First-principles data

Compound  Case  Theory  Remark  Result
AlN(10-10), with one OH on each top Al and one H on each top N  band of the bend of OH bonded to Al (mixed with the Al-O stretch of OH bonded to Al; 4 modes per cell) at the reacting site before the step O-H* + HfCl4 → O-HfCl3* + HCl, 0.9 nm² cell  DFT-PBEsol  not checked against measurements  absolute IR intensity A per cell (E-field perpendicular to the surface) 86 km/mol
4H-silicon carbide  vacancy–S complex (VC–SC), 4H polytype, charge +1, Cs symmetry, atom: the defect's S, with 4 Si as neighbours  PBEsol at r²SCAN's lattice  -  highest local vibrational mode (LVM) frequency with only this atom allowed to move 406 cm⁻¹
phosphosilicate glass with one P to eight Si (modelled as Si32P4O74)  reaction P-O + CH3OH → P-OCH3 + H-O of one molecule with one P-O bond, at one 1.59 Å bond picked for a low transition state, with the attacked P bonded to 4 O, and the leaving O to 1 P and 1 Si at an angle of 136° to the bond  r²SCAN+rVV10  this method missed its lab check on reaction energies; the glass is a bond-switching model  reaction energy relative to the gas-phase molecule and the pristine glass (negative = exothermic) -0.84 eV
pristine (111) facet of Ni  ordered monolayer of the alcohol C4H10O (R-OH → RO* + ½ H2, R = butyl), 4.81 molecules per nm², 1 per cell  rev-vdW-DF2  this kind of calculation missed its lab check  monolayer height, measured from the uncoated surface's highest atom to the molecules' highest atom with H omitted 5.5 angstrom